{"compound": "Fe2Pd6CuAg", "space_group": "Cm", "method": "PET-OMat-S (machine-learned potential)", "Debye temperature (elastic) [K]": 266.2}
{"compound": "Pd5Al6", "space_group": "C2/m", "method": "DFT (PBEsol)", "remark": "doubtful: it relaxed to a cell whose proportions differ from the given one's by over 8%", "Debye temperature (elastic) [K]": 395.1}
{"compound": "YbPdIr", "space_group": "Imma", "method": "SevenNet-l3i5 (machine-learned potential)", "Debye temperature (elastic) [K]": 228.8}
{"compound": "CsFe2SbP", "space_group": "Cmcm", "method": "PET-OMat-S (machine-learned potential)", "Debye temperature (elastic) [K]": 215.2}
{"compound": "Zr4Ti4CuAg3", "space_group": "I4mm", "method": "EAM (force field)", "remark": "doubtful: it relaxed to a cell whose proportions differ from the given one's by over 8%", "Debye temperature (elastic) [K]": 251.9}
{"compound": "ScAlGe", "space_group": "C2/m", "method": "DFT (PBEsol)", "Debye temperature (elastic) [K]": 431.6}
{"compound": "Au2ZnAl2", "space_group": "Pmmn", "method": "DFT (PBEsol)", "Debye temperature (elastic) [K]": 242.7}
{"compound": "ordered Cd0.6Zn0.4Te", "space_group": "Cm", "method": "DFT (PBEsol)", "Debye temperature (elastic) [K]": 182.0, "hole effective mass (harmonic mean over directions) [m_e]": 0.163}
{"compound": "Hf2NbB6", "space_group": "P6/mmm", "method": "DFT (PBEsol)", "Debye temperature (elastic) [K]": 751.0}
{"compound": "Ni6In2Sn3Sb", "space_group": "Pmm2", "method": "DFT (r2SCAN)", "Debye temperature (elastic) [K]": 311.6}
{"compound": "NaCa3Ta4N8", "space_group": "R-3m", "method": "PET-MAD-S 1.6 (machine-learned potential)", "Debye temperature (elastic) [K]": 570.5}
{"compound": "ScIn3GaN5", "space_group": "R3m", "method": "DFT (PBEsol)", "Debye temperature (elastic) [K]": 407.6}
{"compound": "ordered Ba0.25Sr0.75Se0.75Te0.25", "space_group": "Immm", "method": "DFT (r2SCAN)", "Debye temperature (elastic) [K]": 237.9}
{"compound": "ordered K0.5Na0.5RuO3", "space_group": "C2/c", "method": "DFT (r2SCAN)", "remark": "not the ground state", "Debye temperature (elastic) [K]": 214.1}
{"compound": "Co2ZrGe2", "space_group": "Fmmm", "method": "DFT (PBEsol)", "Debye temperature (elastic) [K]": 446.2}
{"compound": "La3Pt3InSn2", "space_group": "Amm2", "method": "DFT (PBEsol)", "Debye temperature (elastic) [K]": 247.0}
{"compound": "FeCoNi2Pt4", "space_group": "I4/mmm", "method": "EAM (force field)", "Debye temperature (elastic) [K]": 269.0}
{"compound": "Nb3CoRu2Si3", "space_group": "Amm2", "method": "MACE-MPA-0 (machine-learned potential)", "Debye temperature (elastic) [K]": 464.1}
{"compound": "V5W3", "space_group": "Cmmm", "method": "hybrid DFT (HSE06)", "Debye temperature (elastic) [K]": 329.0}
{"compound": "CaBiO2I", "space_group": "Cmcm", "method": "DFT (PBEsol)", "Debye temperature (elastic) [K]": 221.6}
{"compound": "La5YAs6", "space_group": "C2/m", "method": "DFT (PBEsol)", "Debye temperature (elastic) [K]": 289.4}
{"compound": "ordered NaIn0.5Ga0.5Se2", "space_group": "I-4", "method": "DFT (PBEsol)", "Debye temperature (elastic) [K]": 153.1}
{"compound": "NaZn2AlSeS3", "space_group": "Cm", "method": "DFT (PBEsol)", "Debye temperature (elastic) [K]": 286.8}
{"compound": "NbRhAl2", "space_group": "Cmmm", "method": "DFT (r2SCAN)", "Debye temperature (elastic) [K]": 493.9}